{"compound": "Zn2In2S5", "space_group": "R3m", "system": "silver on the zinc site (Ag_Zn) (site 1 of 2), 1 of 8 replaced", "method": "DFT (r2SCAN)", "remark": "doubtful: the moment doesn't fit the electron count, so bands are partly filled on this k-mesh", "net spin moment of the cell [μB]": 0.538, "largest spin moment on one atom [μB]": 0.157}
{"compound": "(100)-oriented Zr2PtGe2 surface", "space_group": "C2/m", "system": "8.9-Å-thick slab", "method": "DFT (r2SCAN)", "surface energy [J/m2]": 1.8}
{"compound": "LiCdPSe4", "space_group": "I-4", "method": "hybrid DFT (HSE06)", "theoretical widest gap near the Fermi level [eV]": 2.854, "theoretical gap between filled and empty levels [eV]": 2.854}
{"compound": "Zr3Pd5", "space_group": "P4/mmm", "method": "PET-MAD-S 1.6 (machine-learned potential)", "formation energy [eV/atom]": -0.8}
{"compound": "(010)-oriented ordered Sn0.2Ge0.8Te surface", "space_group": "Cm", "system": "6.3-Å-thick slab", "method": "rev-vdW-DF2", "ionization energy [eV]": 4.7}
{"compound": "SrCuInS3", "space_group": "Cmcm", "method": "DFT-PBEsol", "formation energy [eV/atom]": -1.0}
{"compound": "(11-20)-oriented SrAuAg2 surface", "space_group": "R3m", "system": "9.3-Å-thick slab", "method": "DFT (LDA)", "work function [eV]": 4.1}
{"compound": "(110)-oriented PtAg5 surface", "space_group": "P4/mmm", "system": "6.0-Å-thick slab", "method": "hybrid DFT (HSE06)", "work function [eV]": 4.4}
{"compound": "CrI3", "space_group": "R-3", "system": "sheet, 1 layer", "method": "r2SCAN+rVV10", "largest spin moment on one atom [μB]": 3.167, "orbital moment of the most magnetic element [μB]": 0.058}
{"compound": "MgRu2Ge2", "space_group": "I4/mmm", "system": "manganese on the ruthenium site (Mn_Ru), 1 of 10 replaced", "method": "r2SCAN+rVV10", "density of states within about 0.4 eV of the Fermi level [states/eV per atom]": 0.405, "spin polarisation near the Fermi level [%]": -8.23, "net spin moment of the cell [μB]": 3.364, "largest spin moment on one atom [μB]": 3.640}
{"compound": "BaFeAl3", "space_group": "Pm-3m", "system": "manganese on the iron site (Mn_Fe), 1 of 7 replaced", "method": "hybrid DFT (HSE06)", "density of states within about 0.4 eV of the Fermi level [states/eV per atom]": 0.276}
{"compound": "FeSi2", "space_group": "P42/mnm", "method": "PET-OMat-S (machine-learned potential)", "bulk modulus [GPa]": 133, "lab value": "FeSi2 (Cmce): bulk modulus = 243.5 GPa"}
{"compound": "AsS2", "space_group": "P21", "method": "PBEsol+D3", "theoretical widest gap near the Fermi level [eV]": 1.144, "theoretical gap between filled and empty levels [eV]": 1.144}
{"compound": "In5PAs3Sb", "space_group": "C2", "system": "germanium on the arsenic site (Ge_As) (site 2 of 3), 1 of 9 replaced", "method": "PBEsol+D3(BJ)", "remark": "doubtful: it includes the strain energy of another functional's geometry", "substitution energy [eV]": 1.1}
{"compound": "K2BaMo2O8", "space_group": "R-3m", "system": "neutral vacant oxygen site (Va_O) (2-fold site), 26-atom simulation cell", "method": "PBE0-1/3", "remark": "doubtful", "theoretical widest gap near the Fermi level [eV]": 4.354}
{"compound": "EuCu2Si2", "space_group": "I4/mmm", "method": "PBEsol+SOC", "net magnetic moment [μB/atom]": 1.3}
{"compound": "(100)-oriented RbSrSb surface", "space_group": "P4/nmm", "system": "5.6-Å-thick slab", "method": "DFT (LDA)", "ionization energy [eV]": 2.7}
{"compound": "Mo4Co3", "space_group": "P6/mmm", "system": "V substituting for Mo (14-fold site), 25% V", "method": "DFT (r2SCAN)", "lattice constant a [Å]": 4.716, "lattice constant c [Å]": 4.615, "mean distance from the doped site to its 14 nearest neighbours [Å]": 2.718, "change in volume per atom [%]": -3.147}
{"compound": "SrCa2MgAu4", "space_group": "R-3m", "system": "indium on the magnesium site (In_Mg), 1 of 4 replaced", "method": "MS0", "density of states within about 0.4 eV of the Fermi level [states/eV per atom]": 0.482}
{"compound": "NaCd4As3", "space_group": "R-3m", "method": "DFT (LDA)", "theoretical band gap [eV]": 0.0}
{"compound": "Ba3SrFe2O9", "space_group": "P-3m1", "system": "neutral O vacancy (6-fold site), 45-atom cell", "method": "r2SCAN+rVV10", "remark": "not the ground state", "net spin moment of the cell [μB]": 20, "largest spin moment on one atom [μB]": 2.977}
{"compound": "(010)-oriented Mn2Fe2Co surface", "space_group": "Fmmm", "system": "7.9-Å-thick slab", "method": "WC", "remark": "doubtful: it includes the strain energy of another functional's geometry", "surface energy [J/m2]": 3.0}
{"compound": "Cd3Hg2ZnTe6", "space_group": "P1", "system": "neutral zinc-on-cadmium antisite defect (Zn_Cd) (site 2 of 3), 36 atoms per supercell, pure elements as reference", "method": "DFT-PBEsol", "formation energy [eV]": 0.0}
{"compound": "La2PtNiZn4", "space_group": "Amm2", "method": "hybrid DFT (HSE06)", "density of states within about 0.4 eV of the Fermi level [states/eV per atom]": 0.362}